DFT results

gaseous ZrH(iPr)3, name: hydridotriisopropylzirconium by ωB97M-V without VV10//ωB97X-D3(BJ) (remark: not checked against measurements) => static electronic polarizability (α_xx + α_yy + α_zz)/3 24.2 Å3
gaseous RhCp(vtms)(CO), name: carbonyl(cyclopentadienyl)(vinyltrimethylsilane)rhodium by ωB97M-V without VV10//ωB97X-D3(BJ) (remark: not checked against measurements) => static electronic polarizability (α_xx + α_yy + α_zz)/3 27.8 Å3